First-principles data

We ran DFT-r2SCAN on Li2BaSe2 (I4/mmm) and found that its enthalpy of formation is -1.78 eV/atom.
We ran r2SCAN+U+rVV10 on CaCl2Co4O12Te4 (C2/c, #15) and found that its total magnetic moment per atom is 0.00 μB per atom.
We ran AFQMC on the volume (with the RPA's size correction) on Ga2SeSi (I-42d, #122) and found that its B0 (AFQMC) is 67.8 GPa, its V0 (AFQMC) is 22.92 A^3/atom and its volume correction ΔV/V from AFQMC is -1.0 %.
When fluorite-type radium fluoride is calculated with r2SCAN+rVV10, the incompressibility is 59 GPa.
We ran the RPA on formation and cohesion (on r2SCAN's orbitals) on NbNi5 (F-43m) and found that its RPA cohesive energy is 4.87 eV/atom and its compound formation energy from RPA total energies is -0.167 eV/atom.
When LiMnH3 (Pmmn) is calculated with DFT-r2SCAN, the incompressibility is 67 GPa.
We ran DFT-r2SCAN on an AlNi3Sc3(021) slab (Cmcm, #63) (without spin polarization) and found that its γ_surf is 1.60 J/m2.
We ran DFT-r2SCAN on NbO4Ru (I4_1md, #109) and found that its density ρ is 6.39 g/cm^3, its ΔE vs. competing phases is 18 meV/atom, its cohesive energy per atom is 6.13 eV/atom and its D(EF) is 0.11 per eV per atom.